First-principles data

## RhPdSn2 (Pmc21)
r²SCAN results
interband ε2 (0.5 eV): 44
interband ε2 (0.75 eV): 30
interband ε2 (1 eV): 33
interband ε2 (1.25 eV): 26
interband ε2 (1.5 eV): 26
interband ε2 (2 eV): 20

## Pb2TeI2 (P-3m1)
r2SCAN+rVV10 results
electron mass (in the ab plane): 0.21 m_e
electron mass (along c): 2.1 m_e

## MoNi4Cu2 (No. 65)
r²SCAN results
states at the Fermi level per eV per atom of its element (Mo 4d): 0.80
states at the Fermi level per eV per atom of its element (Ni 3d): 0.78
states at the Fermi level per eV per atom of its element (Cu 3d): 0.17

## Pd4PtCu7 (P-3m1)
r²SCAN results
plasma frequency: 6.40 eV
rms Fermi velocity: 6.93 ×10⁵ m/s
resistivity times mean free path: 8.92 ×10⁻¹⁶ Ω m²
lowest plasma frequency: 5.00 eV
highest plasma frequency: 7.00 eV
resistivity times mean free path along best axis: 7.16 ×10⁻¹⁶ Ω m²

## AgSnSbSe3 (P21/m)
r2SCAN+rVV10 results
elastic constant (C11): 34.6 GPa
elastic constant (C12): 31.4 GPa
elastic constant (C13): 18.7 GPa
elastic constant (C22): 87.1 GPa
elastic constant (C23): 22.4 GPa
elastic constant (C33): 54.2 GPa

## ScCu5Ga7 (No. 44)
r²SCAN results
electrons per atom (filled shells, Sc 3d): 2.0
band centre from the Fermi level (filled shells, Sc 3d): -2.08 eV
electrons per atom (filled shells, Cu 3d): 9.7
band centre from the Fermi level (filled shells, Cu 3d): -3.90 eV
electrons per atom (filled shells, Ga 4s): 1.1
band centre from the Fermi level (filled shells, Ga 4s): -6.92 eV

## V4AlSnC2 (No. 187)
r²SCAN results
unscreened plasma energy of free electrons: 3.72 eV
least unscreened plasma energy over polarisations: 1.71 eV
lowest plasmon: 18.03 eV
sunlight absorbed by an opaque piece: 46 %
daylight through a 10 nm film: 23 %
width of hyperbolic range: 0.00 eV

## Y3CS2 (No. 71)
r²SCAN results
resistivity times mean free path along worst axis: 24.7 ×10⁻¹⁶ Ω m²

## In2CrPuO8 (No. 65)
r²SCAN results
energy above hull: 116 meV/atom
cohesive energy: 4.98 eV/atom
density: 7.35 g/cm³
formation energy with spin-orbit coupling: -2.159 eV/atom

## C7H4S3 (C2/c)
r2SCAN+rVV10 results
elastic constant (C44): 5.0 GPa
elastic constant (C55): 5.4 GPa
elastic constant (C66): 8.2 GPa
elastic constant (C15): -1.9 GPa
elastic constant (C25): -1.3 GPa
elastic constant (C35): 5.0 GPa

## Pb15TiO17 (No. 25)
r2SCAN+rVV10 results
elastic constant (C11): 86.5 GPa
elastic constant (C12): 74.2 GPa
elastic constant (C13): 22.7 GPa
elastic constant (C22): 88.0 GPa
elastic constant (C23): 24.0 GPa
elastic constant (C33): 29.9 GPa

## LaNi2Si (No. 194)
r²SCAN results
electrons per atom (filled shells, La 5d): 2.2
band centre from the Fermi level (filled shells, La 5d): -2.47 eV
electrons per atom (filled shells, La 4f): 0.2
band centre from the Fermi level (filled shells, La 4f): -1.80 eV
electrons per atom (filled shells, Ni 3d): 8.9
band centre from the Fermi level (filled shells, Ni 3d): -2.12 eV